DFT results

UOF4 in Cmc21
functional: HSE06+D3
magnetic moment per atom: 0.00 μB per atom